Calculated properties

## ordered Hg0.25Cd0.75S0.25Se0.75 in Cm
SevenNet-0 (machine-learned potential) results
bulk modulus B_0: 45 GPa

## Cd6SSe2Te3 in Pm
r2SCAN meta-GGA results
formation energy per atom: -0.7 eV per atom

## GaAl5Sb3As3 in P3m1
r2SCAN meta-GGA results
remark: doubtful
c-axis component of the lattice thermal conductivity tensor at 300 K: 19.92 W m-1 K-1

## SrCu2Zn in R-3m
r2SCAN meta-GGA results
lowest optical phonon frequency at Γ (imaginary shown as negative): 67.94 cm-1
phonon-limited basal-plane resistivity at 300 K: 7.965 μΩ·cm
phonon resistivity ρ_ph parallel to c at T = 300 K: 35.02 μΩ·cm
λ: 0.377
electron mean free path at 300 K: 11.03 nm

## CaAgSb in F-43m
HSE06 hybrid DFT results
calculated direct band gap: 0.627 eV

## RhIr2Mg3 in P4/mmm
HSE06 hybrid DFT results
formation energy per atom: -0.4 eV per atom

## Cs2TiBr4Cl2 in I4/mmm, on the lattice of Rb2TiBr4Cl2
HSE06 hybrid DFT results
calculated band gap: 2.6 eV

## Cs3PS3 in R3m, +1.5% uniaxial strain along [1-100]
GGA-PBEsol results
strain energy per atom: 0.304 meV atom⁻¹
uniaxial stress (+ tensile, − compressive): 0.192 GPa